Calculated properties

With PBEsol on HSE06 geometries, we obtain for the Ca–Hf complex (Ca_{Al}–Hf_{Al}) in wurtzite aluminum nitride (charge -1, spin 1/2, about C1 symmetry, nucleus: Al with 4 N at 1.81 to 1.90 Å, 3.29 Å from the atom with the most spin) (remark: the isotropic part lacks core polarization) an isotropic ²⁷Al hyperfine coupling a of 42.1 MHz and an axial ²⁷Al hyperfine coupling b (A∥ = a + 2b) of 1.36 MHz.